crystal, space group, system, theory, result
HfO12Sr4Ti3, Cmmm, conduction-band electrons, HSE06 + spin-orbit coupling, thermopower S with 1e+18 carriers/cm³ at 300 K -524 uV/K; thermopower S with 1e+19 carriers/cm³ at 300 K -325 uV/K; thermopower S with 1e+20 carriers/cm³ at 300 K -131 uV/K; thermopower S with 1e+21 carriers/cm³ at 300 K -40 uV/K
CuF6Ta, R-3, -, r2SCAN meta-GGA, minimum tantalum–fluorine bond distance d_min 1.92 Å; minimum copper–fluorine bond distance d_min 2.17 Å